Calculated properties

We ran r²SCAN on Mg4IrPtAl2 (space group P-6m2) (-1% biaxial strain in the (0001) plane) and found that its DOS within ~0.2 eV of E_F is 0.385 states/eV per atom, its E_strained − E_unstrained is 2.835 meV atom⁻¹ and its ⟨σ_∥⟩ (tension positive) is -2.694 GPa. When FeRh2Ga3 (space group P4/mmm) (on the lattice of FeRh2Al3) is calculated with GGA-PBEsol, the DOS within ~0.2 eV of E_F is 0.424 states/eV per atom, the VRH shear modulus G is 103.0 GPa, the VRH Young's modulus is 268.8 GPa, the elastic stiffness c11 is 351.5 GPa, the elastic stiffness c12 is 167.1 GPa and the elastic stiffness c13 is 170.1 GPa. We ran HSE03 on palladium platinum silicide (PdPtSi₂) (space group No. 99) (-1% strain applied along the [100] axis) and found that its DOS within ~0.2 eV of E_F is 0.150 states/eV per atom, its Fermi velocity averaged over the Fermi surface is 8.738 10⁵ m/s, its E_strained − E_unstrained is 0.115 meV atom⁻¹ and its uniaxial tensile stress (negative in compression) is -0.429 GPa. We ran LDA on hafnium nitride (HfN) (space group No. 194) (-1.5% strain applied along the [0001] axis) and found that its DOS within ~0.2 eV of E_F is 0.247 states/eV per atom. We ran r²SCAN on CrRh₆Pt intermetallic (space group No. 123) and found that its DOS within ~0.2 eV of E_F is 1.036 states/eV per atom, its near-E_F spin polarization is 21.10 %, its VRH shear modulus G is 145.9 GPa, its VRH Young's modulus is 366.4 GPa, its elastic stiffness c11 is 391.2 GPa and its elastic stiffness c12 is 188.9 GPa. We ran HSE06 on rock-salt HgSe (I4/mmm before relaxation) and found that its DOS within ~0.2 eV of E_F is 0.432 states/eV per atom and its Fermi velocity averaged over the Fermi surface is 6.150 10⁵ m/s. When ordered SbGaSe₁.₅Te₁.₅ (space group No. 10) is calculated with HSE06+D3(BJ), the DOS within ~0.2 eV of E_F is 0.288 states/eV per atom. When TaNbCo2Si4 (space group P-4m2) is calculated with HSE06, the DOS within ~0.2 eV of E_F is 0.470 states/eV per atom. When TaMnRh₆ intermetallic (space group No. 123) is calculated with r²SCAN, the DOS within ~0.2 eV of E_F is 0.841 states/eV per atom, the near-E_F spin polarization is 13.01 % and the largest local spin magnetic moment μ_spin is 3.873 Bohr magnetons. We ran HSE06 on NbCo₄Pt intermetallic (space group No. 216) and found that its DOS within ~0.2 eV of E_F is 0.297 states/eV per atom, its near-E_F spin polarization is -33.13 % and its largest local spin magnetic moment μ_spin is 2.058 Bohr magnetons. When Nb2Ti3Mo4 (space group P-3m1) is calculated with GGA-PBEsol, the DOS within ~0.2 eV of E_F is 1.090 states/eV per atom. When hafnium niobium platinum sulfide (HfNbPtS₆) (space group No. 156) (+1% strain applied along the [112̄0] axis) is calculated with SCAN+rVV10, the DOS within ~0.2 eV of E_F is 0.264 states/eV per atom. When CrNi4Au3 (space group I4/mmm) (on the lattice of CrPt4Au3) is calculated with r²SCAN, the DOS within ~0.2 eV of E_F is 1.038 states/eV per atom, the near-E_F spin polarization is -45.28 % and the largest local spin magnetic moment μ_spin is 3.671 Bohr magnetons. We ran HSE06 on Co₂PdFe₄ intermetallic (space group No. 107) ((110) in-plane biaxial strain of -1.6%) and found that its DOS within ~0.2 eV of E_F is 0.312 states/eV per atom, its near-E_F spin polarization is -35.91 % and its largest local spin magnetic moment μ_spin is 3.308 Bohr magnetons. When ordered CoPdGe₀.₅Si₀.₅ (space group No. 99) is calculated with HSE06, the DOS within ~0.2 eV of E_F is 0.367 states/eV per atom, the near-E_F spin polarization is -0.94 % and the largest local spin magnetic moment μ_spin is 2.215 Bohr magnetons. When Y₂ZnIn intermetallic (space group No. 38) is calculated with BEEF-vdW, the DOS within ~0.2 eV of E_F is 1.043 states/eV per atom, the Fermi velocity averaged over the Fermi surface is 2.729 10⁵ m/s and the energy relative to the P4/mmm phase is 72.74 meV atom⁻¹.